DFT results

| Formula | Space group | Functional | Result |
|---|---|---|---|
| Ti₂Ge | Pnma | r²SCAN | shear modulus 72.2 GPa; Young's modulus 183 GPa; Poisson ratio 0.27; density 5.86 g/cm³; hydrostatic bulk modulus 128 GPa; universal anisotropy index 0.45 |
| Sr₃PdAg | P2₁/c | r²SCAN | resistivity times mean free path along worst axis 50.1 ×10⁻¹⁶ Ω m² |
| Ca₄Pd₃Zn | Pmm2 | r²SCAN | absorption of a small sphere in water (400 to 700 nm) 31 μm²/μm³; absorption of a small sphere in water (700 to 1350 nm) 6.7 μm²/μm³ |
| HfFe4Zn8 | I4/mmm | r²SCAN | states at the Fermi level 0.62 per eV per atom |